First-principles data

- InAsF$_6$ [R$\bar{3}$]: DFT-HSE06 calculated least direct gap 4.95 eV
- protactinium oxytribromide [C2/m]: DFT-HSE06 calculated least direct gap 3.13 eV